## ordered Sr2CaSn0.5Ge0.5Te4 in C2/m, #12
PBEsol results
remark: doubtful
hole effective mass (harmonic mean over directions): 1.387 m₀

## (11-20) FeNi2Pt2 surface in R3m, #160, 6.6 Å thick film
r²SCAN results
density of states within about 0.2 eV of the Fermi energy: 0.686 states/eV per atom
spin polarization around the Fermi energy: -53.53 %
largest atomic spin magnetic moment: 3.317 μ_B

## (001) CuPtZn3 surface in C2/c, #15, 8.7 Å thick film
PBEsol results
remark: doubtful
density of states within about 0.2 eV of the Fermi energy: 0.355 states/eV per atom

## Al8Nb3 in C2/m, #12
PBEsol results
average volume per atom: 15.8 Å3/atom

## Mo5Ta7W4 in P-43m, #215
MS2 results
density of states within about 0.4 eV of the Fermi energy: 0.620 states/eV per atom
ΔE_mix vs. Fm-3m WMo3 and Fm-3m WTa3: -120.1 meV per atom

## O5SbTa in Pmc2_1, #26
MACE-MPA-0+D3(BJ) (machine-learned potential) results
remark: doubtful
GH: 79.74 GPa
Hill-averaged Young's modulus: 209.7 GPa
highest Γ-point phonon frequency of the simulation cell: 914.2 1/cm
ν_VRH: 0.315
isotropic aggregate VP: 6.760 km s⁻¹
transverse elastic wave velocity in the polycrystal: 3.515 km s⁻¹

## ordered ZnSi0.25Ge0.75As2 in C2, #5
HSE06 results
remark: doubtful: it includes the strain energy of another functional's geometry
ΔHf: -0.20 eV/atom

## Bi2VSbO8 in I-4
vdW-DF3-opt1 results
hole effective mass (harmonic mean over directions): 1.241 m₀

## Pd8Rh in I4/mmm, #139
MACE-MPA-0 (machine-learned potential) results
average volume per atom: 15.3 Å3/atom

## HfZr4MoN6 in Pm, neutral N vacancy (next to 1 Hf and 5 Zr), 24-atom cell
r2SCAN+SOC results
density of states within about 0.4 eV of the Fermi energy: 0.384 states/eV per atom

## IrRhCoNi in R3m
r²SCAN results
remark: doubtful
average volume per atom: 12.6 Å3/atom

## TaMnCo2 in Fm-3m, (110) surface, 8.3 Å film
r²SCAN results
magnetic moment per atom: 1.45 μ_B/atom